First-principles data

Formula, Symmetry, System, Functional, Remark, Formation energy [eV]
Rh4Pt intermetallic, "I4/m, no. 87", "neutral rhodium-site vacancy (V(Rh)), supercell of 30 atoms, under platinum-rich conditions", GGA-PBEsol, -, 1.68
Mo7Ag intermetallic, "P4/mmm, no. 123", "neutral molybdenum-site vacancy (V(Mo)) (site 1 of 3), supercell of 32 atoms, under molybdenum-rich conditions", GGA-PBEsol, -, 1.93
SrRu2BGe2, "P4/mmm, no. 123", "neutral strontium-site vacancy (V(Sr)), pure-element reservoirs, 24-atom supercell", PET-OMAD-S (machine-learned potential), -, 2.69
Hf3S3Se2Te, -, "neutral S-on-Se antisite (site 1 of 2) in a sheet, 27-atom cell, from the pure elements", WC, doubtful: it includes the strain energy of another functional's geometry, -0.48
YbCu4Al8 intermetallic, "Immm, no. 71", "neutral ytterbium-on-copper antisite (Yb(Cu)), pure-element reservoirs, 26-atom supercell", PET-OMat-S (machine-learned potential), -, 2.35
Zr4PdAu intermetallic, "P4/mmm, no. 123", "neutral gold-on-palladium antisite (Au(Pd)), pure-element reservoirs, 24-atom supercell", N12, doubtful: it includes the strain energy of another functional's geometry, 0.30
Y5S7 (yttrium sulfide), "C2/m, no. 12", "neutral yttrium-site vacancy (V(Y)) (site 3 of 3), supercell of 36 atoms, under sulfur-rich conditions", MACE-MPA-0 (machine-learned potential), -, -1.42
PdAg8 intermetallic, "I4/mmm, no. 139", "neutral silver-site vacancy (V(Ag)) (next to 11 Ag and 1 Pd), supercell of 27 atoms, under palladium-rich conditions", HSE, doubtful: it includes the strain energy of another functional's geometry, 0.83